DFT results

| crystal | symmetry | theory | remark | result |
|---|---|---|---|---|
| K2NaScBr6 | P2_1/c | DFT-HSE06 | - | theoretical smallest direct gap 4.78 eV; theoretical E_gap with SO coupling 4.61 eV; theoretical min. direct gap (incl. SOC) 4.61 eV |
| LiSrSeI | R-3m | DFT-HSE06 | - | theoretical smallest direct gap 4.38 eV; theoretical E_gap with SO coupling 3.76 eV; theoretical min. direct gap (incl. SOC) 4.11 eV |
| C13H13ClCuN2O2 | P-1 | DFT-HSE06 | - | theoretical smallest direct gap 2.37 eV |
| Cs3TlCe2Se6 | C2/m | DFT-HSE06 | - | theoretical smallest direct gap 1.22 eV; theoretical E_gap with SO coupling 1.08 eV; theoretical min. direct gap (incl. SOC) 1.08 eV |
| As2S3O12 | P2_1/c | DFT-HSE06 | - | theoretical smallest direct gap 6.53 eV; theoretical E_gap with SO coupling 6.47 eV |
| NdCrOS2 | C2/m | DFT-r2SCAN | 4f levels left out | theoretical smallest direct gap 1.43 eV |
| Y2O2(O2) | C2/m | DFT-HSE06 | - | theoretical smallest direct gap 5.91 eV; theoretical E_gap with SO coupling 5.74 eV |
| Hf2PdPtSn2 | Pm | DFT-HSE06 | - | theoretical smallest direct gap 0.86 eV; theoretical E_gap with SO coupling 0.73 eV; theoretical min. direct gap (incl. SOC) 0.82 eV |
| Ra3Tc2O9 | R-3m | DFT-HSE06 | - | theoretical smallest direct gap 1.00 eV |
| Mg3MnO4 | Pmmm | DFT-HSE06 | - | theoretical smallest direct gap 4.24 eV |
| Li2Sr4Cd3P6 | Cmcm | DFT-r2SCAN | - | theoretical smallest direct gap 1.01 eV |
| PbWO3(SeO3) | P-1 | DFT-r2SCAN | - | theoretical smallest direct gap 3.18 eV; theoretical E_gap with SO coupling 2.88 eV |